Computed values

Calculations on the UNi2P2(100) surface (I4/mmm, tetragonal) (7.4 Å slab) with r²SCAN (remark: doubtful: the cell isn't fully relaxed) yield a work function of 3.71 eV.

With r²SCAN+rVV10, we obtain for a sheet of GeTiSe3 (R-3) (1 layer) a work function of 4.78 eV.

Calculations on the MoCoNi2(100) surface (I4/mmm, tetragonal) (3.5 Å slab) with GGA-PBEsol yield a work function of 4.84 eV.

With r²SCAN+SOC, we obtain for the (001) surface of Pt2Cu (Cmcm) (5.8 Å film) a work function of 5.38 eV.

Calculations on the Hf2MoPd(110) surface (P4/mmm, tetragonal) (4.7 Å slab) with HISS yield a work function of 4.15 eV.

Calculations on the (010) surface of Pd4Au3Sn2 (C2/m) (6.2 Å film) with r²SCAN+D3(BJ) yield a work function of 4.69 eV.

With PBEsol+SOC, we obtain for the Ru2Co(0001) surface (P-3m1, trigonal) (12.6 Å slab) a work function of 5.35 eV.

Calculations on the FeRhNi2(100) surface (I4/mmm, tetragonal) (3.6 Å slab) with HSE12s yield a work function of 4.32 eV.

With r²SCAN+SOC, we obtain for the LaPtPdIn(11-20) surface (P-6m2, hexagonal) (9.2 Å slab) a work function of 3.64 eV.

Calculations on the ScAu3(001) surface (Pmmn, orthorhombic) (10.0 Å slab) with HSE06 yield a work function of 4.38 eV.

Calculations on the Sc5Co2In4(100) surface (Pbam, orthorhombic) (3.7 Å slab) with r²SCAN+rVV10 yield a work function of 3.34 eV.

With HISS, we obtain for the Ti4FeNi(100) surface (Cmmm, orthorhombic) (8.4 Å slab) a work function of 3.95 eV.

With r²SCAN, we obtain for the Co3Zn(10-10) surface (R-3m, rhombohedral) (5.1 Å slab) a work function of 4.47 eV.

With r²SCAN+rVV10, we obtain for the Nb4Mo3Ru2(10-10) surface (P-3m1, trigonal) (7.7 Å slab) a work function of 4.02 eV.

Calculations on a two-dimensional crystal of NbMo2Se6 with GGA-PBEsol yield a work function of 5.46 eV.

With HSE06, we obtain for As substituting for Te in a sheet of WSTe (1 in 12) (remark: doubtful) a work function of 5.25 eV.

Calculations on the LaIrPtSi2(100) surface (P4/nmm, tetragonal) (4.2 Å slab) with r²SCAN yield a work function of 3.97 eV.

With AM05, we obtain for the Heusler Ni2MnIn(110) surface (8.4 Å slab) a work function of 4.26 eV.

With GGA-PBEsol, we obtain for the (001) surface of Au2Al (Pnma) (8.9 Å film) (remark: doubtful) a work function of 4.77 eV.

With BEEF-vdW, we obtain for a two-dimensional crystal of Ta2NbMo2S10 (Cm, monoclinic) (1L nanosheet) a work function of 6.17 eV.

Calculations on a film with its surfaces parallel to the (0001) planes of HfSi2 (thickness ≈ 11 Å) with GGA-PBEsol yield a work function of 3.60 eV.

Calculations on an As dopant on a Se site (next to 1 Hf and 2 Ti) in a sheet of Hf2Ti2VSe10 (with 5% arsenic) with r²SCAN (remark: doubtful) yield a work function of 5.55 eV.

With r²SCAN+SOC, we obtain for the (100) surface of TiAg4 (I4/m) (12.8 Å film) a work function of 4.34 eV.

Calculations on the ordered ZrIn0.5Al0.5(100) surface (I4/mmm, tetragonal) (6.5 Å slab) with optB88-vdW yield a work function of 3.60 eV.